Simulation summary

Compound, Symmetry, Functional, Remark, Result
AgAl₄, R3̄m, HSE06, doubtful: it includes the strain energy of another functional's geometry, formation enthalpy -0.02 eV per atom
α-BaZrP2O8, C2/m, mBJ, -, calculated minimum direct energy gap 5.439 eV